Calculated properties

Crystal, Case, Theory, Remark, Result
"hydroxylated (101) surface of α-cristobalite SiO2, 4.9 OH nm⁻², all single silanols", "reaction O-H* + AlMe2Cl → O-AlMeCl* + CH4 (first ligand exchange), 1.63 nm² surface cell", ωB97M-V//r2SCAN+rVV10 with a CCSD(T) cluster correction, not checked against measurements, "adsorption energy before reaction (negative if bound) -1.42 eV; E(separated products) − E(separated reactants) -2.85 eV; E_rxn with the gaseous product still adsorbed, relative to the separated reactants -3.02 eV; energy of desorption of the gaseous product 0.17 eV"
bare GaN(10-10) surface, "reaction N2H4(g) → NH2* + NH2* (dissociative adsorption; NH2 goes to the Ga atom and NH2 to the N atom) at two top atoms that surface each other across a trough (bare Ga and bare N), 1.32 nm² surface cell", r2SCAN+rVV10, not checked against measurements, "adsorption energy before reaction (negative if bound) -2.18 eV; reaction energy with the separated reactants as the zero of energy, to the product -1.70 eV"
β-Si3N4(0001) terminated with 6.0 NH2 and 6.0 NH groups per nm², "reaction N-H* + SiH(NMe2)3 → N-SiH(NMe2)2* + HNMe2 (first ligand exchange), 1.50 nm² surface cell", rev-vdW-DF2//r2SCAN+rVV10, not checked against measurements, "adsorption energy before reaction (negative if bound) -0.54 eV; E(separated products) − E(separated reactants) -0.40 eV; E_rxn with the gaseous product still adsorbed, relative to the separated reactants -0.74 eV; energy of desorption of the gaseous product 0.34 eV"
bare C54-TiSi2(001), "etch step HCl(g) → Cl (on 1 Ti) + H (on 1 Si and 1 Ti) (HCl breaking its H-Cl bond), 1.57 nm² cell", r2SCAN+rVV10, "not checked against measurements; the surface is metastable, as it has a lower form", adsorption energy before reaction (negative if bound) -0.54 eV; reaction energy with the separated reactants as the zero of energy -2.04 eV
adsorbate-free Si(001)-(2×1), "reaction H2O(g) → OH* + H* (dissociative adsorption) at the two atoms of one dimer (bare Ge and bare Ge), 2.36 nm² surface cell", r2SCAN+rVV10, not checked against measurements; the adsorbed state is at another site, adsorption energy before reaction (negative if bound) -0.92 eV
Ge(110) with a monolayer of H (one on each outermost Ge atom), "etch step (*Ge)(*GeH)2GeH + NH3(g) → (*Ge)(*GeH)GeH(NH2) + *GeH2 (NH3 breaking the Ge-Ge chain bond), 1.36 nm² surface cell", rev-vdW-DF2//r2SCAN+rVV10, not checked against measurements, reactant adsorption energy (negative if bound) -0.16 eV; product energy minus the sum of the isolated reactant energies 1.22 eV
"Si(100)-(2×1), with one Cl on each dimer atom", "etch step (*Si)2SiCl2 + H(g) → (*Si)SiHCl2 + *Si• (H• breaking the Si-Si back bond; once the site has reacted with 1 Cl2), 1.18 nm² cell", HSE06-D3(BJ)//r2SCAN+rVV10, not checked against measurements; includes the strain of a crowded layer, adsorption energy before reaction (negative if bound) -0.02 eV; reaction energy with the separated reactants as the zero of energy -2.27 eV
bare Si(001)-2×1 surface with one P atom occupying the closest equivalent top-layer position that has no bond to the site, "reaction BH3(g) → BH2* + H* (dissociative adsorption) at the two atoms of one dimer (bare Si and bare Si), 2.36 nm² surface cell", r2SCAN+rVV10, not checked against measurements, "adsorption energy before reaction (negative if bound) -2.22 eV; reaction energy with the separated reactants as the zero of energy, to the product -2.20 eV"
"non-crystalline Si2N2O with functional groups at areal densities of 1.7 nm⁻² (NH2), 3.4 nm⁻² (OH) and 3.4 nm⁻² (NH)", "etch step (*NH)(*O)SiF2 + HF(g) → (*O)SiF3···*NH2 (HF adding across the Si-N back bond; once the site has reacted with 1 HF), at the Si initially coordinated to two F (1.58, 1.60 Å), one O (1.62 Å) and one N (1.68 Å), 1.18 nm² surface cell", RPBE//r2SCAN+rVV10, "not checked against measurements; one patch of a glass that a learned potential made; one site of one small amorphous model; the surface is metastable, as it has a lower form", reactant adsorption energy (negative if bound) -0.45 eV; energy of reaction from isolated reactants to product at the most favorable site sampled 0.03 eV
"Ru(0001), with a quarter layer of O in hcp hollows (2×2)", "etch step *Ru + *OH + HF(g) → *Ru-F + H2O(g) (HF turning OH into H2O; once the site has reacted with 1 HF), 1.01 nm² surface cell", rev-vdW-DF2//r2SCAN+rVV10, not checked against measurements, "adsorption energy before reaction (negative if bound) -0.17 eV; energy of reaction between the separated reactants and the separated products 0.36 eV; energy of the separated products relative to the separated reactants, at the most favourable site found 0.24 eV; energy change from the separated reactants to the products as adsorbed, desorption not included -1.00 eV"
HfF4(100) with one added HfF4 unit, "ligand transfer F* + AlCl(CH3)2 → CH3* + AlFCl(CH3), which hands CH3 to the added Hf atom (originally bonded to 6 F), 1.52 nm² cell", rev-vdW-DF2//r2SCAN+rVV10, not checked against measurements, "adsorption energy before reaction (negative if bound) -1.50 eV; energy of reaction between the separated reactants and the separated products 0.38 eV; energy change from the separated reactants to the products as adsorbed, desorption not included -0.91 eV; ΔE_des of the gaseous product 1.30 eV"
"fluorinated α-Al2O3(0001), with 10.2 F per nm²", "ligand transfer F* + Hhfac → hfac* + HF, which hands hfac to a top Al atom (originally bonded to 2 O and 2 F), 1.37 nm² cell", RPBE//r2SCAN+rVV10, not checked against measurements; the starting site has a lower form, "adsorption energy before reaction (negative if bound) 0.12 eV; energy of reaction between the separated reactants and the separated products 0.30 eV; energy change from the separated reactants to the products as adsorbed, desorption not included 0.92 eV; ΔE_des of the gaseous product -0.62 eV"
clean W(110), "etch step HF(g) → F (on 1 W) + H (on 2 W) (HF breaking its H-F bond), 1.13 nm² surface cell", RPBE//r2SCAN+rVV10, not checked against measurements, adsorption energy before reaction (negative if bound) -0.01 eV; reaction energy with the separated reactants as the zero of energy -1.46 eV
"TiN(100) surface, no adsorbates or surface termination groups", "reaction AlMe3 → AlMe2* + Me* (dissociative adsorption), 1.16 nm² surface cell", r2SCAN+rVV10, not checked against measurements; its electronic state is in doubt, "adsorption energy before reaction (negative if bound) -2.15 eV; reaction energy with the separated reactants as the zero of energy, to the product -0.60 eV; reaction energy for the lowest-energy site found, from separated reactants to product -0.98 eV"
clean a-InGaZnO4, "etch step CH3Cl(g) → CH3 (on 1 O) + Cl (on 2 Zn) (CH3Cl breaking its C-Cl bond), 1.16 nm² surface cell", HSE06-D3(BJ)//r2SCAN+rVV10, not checked against measurements; one patch of a glass that a learned potential made, adsorption energy before reaction (negative if bound) -0.98 eV; reaction energy with the separated reactants as the zero of energy -2.38 eV
"zinc-blende ZnS(110), with one H2S for each top Zn, a third of them split into SH and H", "reaction S-H* + HfCl4 → S-HfCl3* + HCl (first ligand exchange), 1.22 nm² surface cell", rev-vdW-DF2//r2SCAN+rVV10, not checked against measurements, "adsorption energy before reaction (negative if bound) -0.89 eV; E(separated products) − E(separated reactants) -0.01 eV; best-site reaction energy including product desorption, from separated reactants to separated products (best of the sites found) -0.27 eV; E_rxn with the gaseous product still adsorbed, relative to the separated reactants -0.19 eV; energy of desorption of the gaseous product 0.18 eV"
"fluorinated β-Ga2O3(010), with 2.9 terminal F and 8.7 bridging F per nm²", "etch step *GaF3 + HCl(g) → *GaF3-Cl + H (on 1 O) (HCl splitting its H-Cl bond), 1.37 nm² surface cell", HSE06-D3(BJ)//r2SCAN+rVV10, "not checked against measurements; the surface is metastable, as it has a lower form", "reactant adsorption energy (negative if bound) -0.62 eV; energy of the same dissociation (from the separated reactants to its lowest product found, which may be bonded otherwise than in the equation) -1.03 eV"
otherwise H-covered 4H-SiC(000-1), "reaction AlCl3(g) → AlCl2* + Cl* (dissociative adsorption) at two neighbouring top atoms (bare C and bare C), 0.98 nm² cell", HSE06-D3(BJ)//r2SCAN+rVV10, not checked against measurements, adsorption energy before reaction (negative if bound) -3.58 eV